Crystal  Space group  System  Functional  On-site force constant of Ta (in any direction) [eV/Å²]
diamond cubic Si  Fd-3m  interstitial Ta, charge +2, 3 unpaired electrons  HSE06 hybrid DFT  15.9